Simulation summary

We ran r²SCAN-D4//PBE0-D3(BJ) on the gas-phase reaction AlH2(OtBu) → AlH2(OH) + Me2C=CH2 (remark: not checked against measurements) and found that its enthalpy of reaction at 298 K is 59.4 kJ mol⁻¹.
When the gas-phase reaction Zn(C2H5)F → ZnHF + C2H4 is calculated with PBE0-D3(BJ) (remark: not checked against measurements), the enthalpy of reaction at 298 K is 120.1 kJ mol⁻¹ and the entropy change on reaction at a temperature of 298 K and a pressure of 1 bar is 131 J/(mol K).
When the insertion WOF4(g) + SiCl2(g) → WO(SiCl2F)F3(g) is calculated with r²SCAN-D4//ωB97X-D3(BJ) (remark: the same calculation in ωB97M-V missed its lab check on transition metals' reaction enthalpies), the ΔH_rxn at 298 K is -150.8 kJ mol⁻¹.
When the gas-phase reaction RuCl2(CO)3 → RuCl2(CO)2 + CO is calculated with optB88-vdW//PBE0-D3(BJ) (remark: not checked against measurements), the enthalpy of reaction at 298 K is 138.2 kJ mol⁻¹.
When the gas-phase reaction WF6 + Si(OH)(OSiH3)3 → W(OSi(OSiH3)3)F5 + HF (second reactant: a molecular model of a lone silanol; surface modeled: silica) is calculated with PW6B95-D3(BJ)//ωB97X-D3(BJ) (remark: not checked against measurements), the ΔH_rxn at 298 K is -23.6 kJ mol⁻¹.
We ran CCSD(T)//ωB97X-D3(BJ) on the gas-phase oxidative-addition pathway from RuCl2(CO)2 + NH3 to RuH(NH2)Cl2(CO)2 (remark: the same calculation in ωB97M-V missed its lab check on transition metals' reaction enthalpies) and found that its ΔH_rxn at 298 K is 35.9 kJ mol⁻¹.
We ran CCSD(T)//ωB97X-D3(BJ) on the gas-phase ligand exchange TiBr4 + SiH3N(CH3)2 → Ti(N(CH3)2)Br3 + SiH3Br (remark: not checked against measurements) and found that its ΔH_rxn at 298 K is -14.8 kJ mol⁻¹.
When the gas-phase reaction H2 → 2 H is calculated with r²SCAN-D4//PBE0-D3(BJ) (remark: not checked against measurements), the enthalpy of reaction at 298 K is 428.2 kJ mol⁻¹.
When the gas-phase reaction Hf(NiPr2)4 → Hf(NHiPr)(NiPr2)3 + propene is calculated with r²SCAN-D4//PBE0-D3(BJ) (remark: not checked against measurements), the enthalpy of reaction at 298 K is 18.1 kJ mol⁻¹.
When the gas-phase reaction Ru(cymene)(tmm) → Ru(cymene) + tmm (cymene: p-cymene, tmm: trimethylenemethane) is calculated with ωB97M-V//PBE0-D3(BJ) (remark: not checked against measurements; unsure, as CCSD(T) disagrees; a species has a lower, rearranged form), the enthalpy of reaction at 298 K is 485.8 kJ mol⁻¹.
When the gas-phase reaction ZrCp2Me2 + HF → ZrCp2MeF + CH4 is calculated with CCSD(T)//PBE0-D3(BJ) (remark: not checked against measurements), the enthalpy of reaction at 298 K is -208.2 kJ mol⁻¹.
We ran ωB97M(2)//PBE0-D3(BJ) on the gas-phase reaction SiMe(OMe)3 + H2O → SiMe(OH)(OMe)2 + MeOH (remark: not checked against measurements) and found that its enthalpy of reaction at 298 K is 1.9 kJ mol⁻¹.
We ran CCSD(T)//PBE0-D3(BJ) on the gas-phase reaction SiBr2I2 → SiBrI2 + Br (remark: not checked against measurements) and found that its enthalpy of reaction at 298 K is 352.6 kJ mol⁻¹.
When the gas-phase oxygen transfer RhCl(PF3) + N2O → RhOCl(PF3) + N2 is calculated with ωB97M-V//ωB97X-D3(BJ) (remark: this method missed its lab check on transition metals' reaction enthalpies), the ΔH_rxn at 298 K is -147.4 kJ mol⁻¹, the Gibbs free energy of the products relative to the reactants at 100 °C and 1 bar is -150.1 kJ mol⁻¹, the Gibbs free energy of the products relative to the reactants at 200 °C and 1 bar is -150.9 kJ mol⁻¹, the Gibbs free energy of the products relative to the reactants at 300 °C and 1 bar is -151.7 kJ mol⁻¹ and the Gibbs free energy of the products relative to the reactants at 400 °C and 1 bar is -152.7 kJ mol⁻¹.
We ran PBE0-D3(BJ)//ωB97X-D3(BJ) on the reaction GeH4(g) + SiH4(g) → GeH3SiH3(g) + H2(g) (remark: not checked against measurements) and found that its ΔH_rxn at 298 K is -6.7 kJ mol⁻¹.
When the gas-phase reaction MoO(NMe2)4 → Mo(O)H(NMe2)3 + MeN=CH2 is calculated with CCSD(T)//PBE0-D3(BJ) (remark: not checked against measurements), the enthalpy of reaction at 298 K is 110.1 kJ mol⁻¹.